Calculated properties

| Compound | Space group | Case | Theory | Result |
|---|---|---|---|---|
| LaTeCl | P4/nmm, No. 129 | -1.2% uniaxial strain along [110] | PET-OMat-S (machine-learned potential) | E(ε) − E(0) 1.144 meV/atom; uniaxial stress (tension positive) -1.074 GPa |
| CuAu-ordered GaAlAs2 | P-4m2 | - | r2SCAN+rVV10 | atomic volume 22.6 Å³/atom |